Within HSE06@PBE, the Sn2STe(010) surface [Cm] (thickness t = 6.4 Å) (remark: doubtful: the step to a band edge, which was taken from another method's bands, may not hold here) is found to have a CBM depth below vacuum of 4.01 eV.

Within PBE+D3(BJ), a Sb_S center (site 1 of 4) in TaMoS4 [P-3m1] (1/24 substitution) (remark: doubtful: the average over energy may be far from the value at the Fermi level itself, and can even change the other way) is found to have a density of electronic states g(E) within roughly 0.4 eV on either side of the Fermi level of 0.300 states/eV per atom.

the CdMnSe2(11-20) surface [R3m] (thickness t = 4.3 Å) was studied in PBE, where its largest atomic spin magnetic moment equals 4.303 μB.

A 2D form of hafnium pentatelluride was studied in PBE (remark: doubtful: the k-points may have missed a band edge, or a crossing of bands), where its ionisation energy equals 4.47 eV.

Within PBEsol, a F_O center (site 3 of 4) in monoclinic cesium hydrogen sulfate (1/16 substitution) is found to have a net magnetic moment of the simulation cell (spin only) of 1 μB and a largest atomic spin magnetic moment of 0.099 μB.

Within r2SCAN, the beta-nickel(II) sulfide(11-20) surface (thickness t = 18.8 Å) (remark: doubtful: it includes the strain energy of another functional's geometry) is found to have a surface energy γ of 0.67 J m-2.

Sn5ZnO6 [Pmm2] was studied in SevenNet-0+D3(BJ) (machine-learned potential) (remark: without LO-TO splitting), where its highest phonon wavenumber at q = 0 (without LO–TO splitting) equals 440 1/cm.

A (010) film of YScInN3 (about 7 Å thick (on the ordered crystal's own axes), with Lu for the outermost Y) was studied in rev-vdW-DF2, where its CBM depth below vacuum equals 3.18 eV.

A (0001) film of Co (about 14 Å thick) was studied in PBEsol, where its net magnetic moment μ equals 1.60 μ_B/atom.

Within PBEsol, PbZnO2 [P21/m] is found to have a calculated band gap of 1.66 eV.

Within PBE, a (110) film of CoFe (about 10 Å thick, with Ti for the outermost Fe) is found to have a work function φ of 4.25 eV.

the RuMo(11-20) surface [R-3m] (thickness t = 6.9 Å) was studied in PBEsol (remark: doubtful: it includes the strain energy of another functional's geometry), where its surface energy γ equals 3.03 J m-2.

Zr3C2 [R-3c] was studied in LDA (remark: doubtful: it includes the strain energy of another functional's geometry), where its ΔE_f equals -0.69 eV per atom.

A V_Li (q = 0) center in layered lithium cobalt oxide [R-3m] (supercell size: 28 atoms) was studied in r²SCANh, where its calculated widest band gap in the vicinity of the Fermi level equals 2.499 eV, its calculated energy gap between occupied and unoccupied states equals 0.000 eV, its net magnetic moment of the simulation cell (spin only) equals 1 μB and its largest atomic spin magnetic moment equals 0.114 μB.

Within PBE, an As_S center in B1 barium sulfide (1/16 substitution) (remark: doubtful) is found to have a net magnetic moment of the simulation cell (spin only) of 1 μB.

An In_Zn center in Zn3Al2S6 [R3] (1/9 substitution) was studied in HSEsol, where its calculated widest band gap in the vicinity of the Fermi level equals 2.278 eV, its calculated energy gap between occupied and unoccupied states equals 0.483 eV, its net magnetic moment of the simulation cell (spin only) equals 0.999 μB and its largest atomic spin magnetic moment equals 0.293 μB.